Simulation summary

* Ca<sub>3</sub>AlSb<sub>3</sub> in #62, (101) facet, terminated by half a layer of Ca<sub>2</sub>Sb<sub>2</sub> over Ca: r²SCAN+rVV10 calculated forbidden gap width at the crystal surface 0.46 eV
* CuTi<sub>2</sub>O<sub>2</sub>(PO<sub>4</sub>)<sub>2</sub> in #14, (10-1) facet, terminated by TiO<sub>2</sub> over O: r²SCAN calculated forbidden gap width at the crystal surface 1.01 eV
* Bi2MnSe4 in C2/m, (31-2) surface, ending in Se over Bi: r²SCAN+rVV10 calculated forbidden gap width at the crystal surface 0.88 eV
* Na<sub>2</sub>RuO<sub>3</sub> in #15, (010) facet, terminated by half a layer of Na<sub>2</sub>Ru<sub>2</sub> over 2 O: r²SCAN calculated forbidden gap width at the crystal surface 0.25 eV
* Sr<sub>2</sub>Ca<sub>3</sub>Sb<sub>4</sub> in #14, (010) facet, terminated by Sr over Ca: r²SCAN+rVV10 calculated forbidden gap width at the crystal surface 0.29 eV
* MgGaO(BO3) in Pnma, (210) surface, ending in 4 O over B: r²SCAN calculated forbidden gap width at the crystal surface 3.69 eV
* γ-yttrium pyrosilicate, (011) facet, terminated by YO over O: r²SCAN calculated forbidden gap width at the crystal surface 4.73 eV
* PdP<sub>2</sub>O<sub>6</sub> in #53, (210) facet, terminated by half a layer of O over PO: r²SCAN calculated forbidden gap width at the crystal surface 1.18 eV
* Cu<sub>2</sub>BeSiTe<sub>4</sub> in #121, (102) facet, terminated by Cu<sub>2</sub>BeSiTe<sub>4</sub> over Cu<sub>2</sub>BeSiTe<sub>4</sub>: r²SCAN+rVV10 calculated forbidden gap width at the crystal surface 0.00 eV
* Bi<sub>2</sub>OS<sub>2</sub> in #12, (40-1) facet, terminated by half a layer of Bi over S (out of OS), O (out of OS), half a layer of Bi and S: r²SCAN+rVV10 calculated forbidden gap width at the crystal surface 1.44 eV
* AIS in #166, (10-14) facet, terminated by AgInS<sub>2</sub> over AgInS<sub>2</sub>: r²SCAN calculated forbidden gap width at the crystal surface 0.40 eV
* ZnFe<sub>2</sub>(SeO<sub>3</sub>)<sub>4</sub> in #7, (010) facet, terminated by 2 O over Se: r²SCAN+U calculated forbidden gap width at the crystal surface 1.81 eV
* K<sub>2</sub>NaTlO<sub>3</sub> in #14, (010) facet, terminated by K over K and NaTlO: r²SCAN calculated forbidden gap width at the crystal surface 0.58 eV
* beta-magnesium diphosphate, (010) facet, terminated by Mg over 2 O: r²SCAN calculated forbidden gap width at the crystal surface 5.45 eV
* In(SeO<sub>3</sub>)(OH) in #2, (001) facet, terminated by 2 O over Se: r²SCAN calculated forbidden gap width at the crystal surface 4.00 eV
* NaPTeO<sub>5</sub> in #2, (001) facet, terminated by O over Na: r²SCAN calculated forbidden gap width at the crystal surface 3.95 eV
* scheelite-type SrZnF<sub>4</sub>, (101) facet, terminated by F over Zn: r²SCAN calculated forbidden gap width at the crystal surface 5.14 eV
* Cu2InAlS4 in I-42m, (001) surface, ending in half a plane of Cu over 2 S: r²SCAN calculated forbidden gap width at the crystal surface 0.89 eV
* Al<sub>3</sub>O<sub>3</sub>(PO<sub>4</sub>) in #160, (11-20) facet, terminated by AlO over O: r²SCAN calculated forbidden gap width at the crystal surface 4.01 eV
* BiCuSe2 in Pnma, (102) surface, ending in Se over 2 Cu: r²SCAN+rVV10 calculated forbidden gap width at the crystal surface 0.52 eV
* MgSi<sub>16</sub>O<sub>32</sub> in #10, (110) facet, terminated by Si (out of Si<sub>2</sub>O<sub>3</sub>) over SiO<sub>3</sub> (out of Si<sub>2</sub>O<sub>3</sub>) and O: r²SCAN calculated forbidden gap width at the crystal surface 0.00 eV
* Nd<sub>3</sub>Au<sub>3</sub>Bi<sub>4</sub> in #220, (100) facet, terminated by half a layer of Nd<sub>2</sub>Au<sub>2</sub> over 2 Bi: r²SCAN+rVV10 (remark: 4f levels left out) calculated forbidden gap width at the crystal surface 0.00 eV
* Sc2Se3 in C2/c, (10-1) surface, ending in Sc2Se3 over Sc2Se3: r²SCAN calculated forbidden gap width at the crystal surface 0.82 eV
* AgB<sub>4</sub>O<sub>6</sub>F in #5, (001) facet, terminated by F over B: r²SCAN calculated forbidden gap width at the crystal surface 4.01 eV